ordered InP0.75Sb0.25, (11-20) film, about 11 Å thick ({110} on the underlying cubic axes), with Bi for the outermost Sb
functional: PBEsol
electron affinity: 4.03 eV

AlIn7As5Sb3 (space group Pm)
functional: HISS
computed widest gap near the Fermi level: 0.514 eV
computed gap between filled and empty levels: 0.514 eV

NiSrH6 (11-20) surface (space group R-3m), 11.6 Å film
functional: HSE06
ionization energy: 6.18 eV

Ag2LiCl3 (space group I4/mmm)
functional: PBEsol
bulk modulus: 49 GPa

ZnPtTi4 (space group P4/mmm)
functional: rMS-RPBEl
density of states within about 0.2 eV of the Fermi level: 0.676 states/eV per atom

RhCsSe2 (space group R3m)
functional: r2SCAN
lattice constant a: 3.901 Å
lattice constant c: 23.38 Å

Pd3NbMg2 (110) surface (space group P4/mmm), 6.2 Å film
functional: PBEsol
surface energy: 1.64 J/m²

ZrMnSrN3, (110) film, about 9 Å thick (on the ordered crystal's own axes), with Ba for the outermost Sr
functional: PBEsol
magnetic moment: 0.17 μB per atom

zinc-blende MgSe (space group F-43m), Bi substituting for Se, 1 in 27
functional: HSE06
computed widest gap near the Fermi level: 1.299 eV
net spin moment of the cell: 1 μB
largest spin moment on one atom: 0.343 μB
experiment: undoped MgSe (zincblende, F-43m): band gap 4.0 eV

NiCo2Si3 (space group P-3m1)
functional: LDA
remark: doubtful: it includes the strain energy of another functional's geometry
formation energy: -0.52 eV per atom

Ga3V5 (space group Fmmm), neutral Ga vacancy (10-fold site), 32-atom cell
functional: HISS
density of states within about 0.4 eV of the Fermi level: 0.397 states/eV per atom

Bi2SbSe3 (space group P-3m1), Sn substitutional on Bi (site 2 of 2), 1 in 12
functional: r2SCAN+D3(BJ)-ATM
substitution energy: 0.07 eV

Ti3Se4 (space group C2/m), (110) surface, 16.6 Å film
functional: HISS
remark: doubtful: it includes the strain energy of another functional's geometry
surface energy: 0.59 J/m²

Ir6CrTi (space group P-6m2)
functional: r2SCAN+rVV10
remark: doubtful: a missing or small moment may come from starting with too little spin, or none
density of states within about 0.4 eV of the Fermi level: 0.561 states/eV per atom

TiZrHf2N4 (010) surface (space group C2/m), 4.7 Å film
functional: LDA
density of states within about 0.2 eV of the Fermi level: 0.667 states/eV per atom

SiP (space group P-3m1), neutral Si interstitial, 36-atom cell, P-rich
functional: rVV10
formation energy: 3.12 eV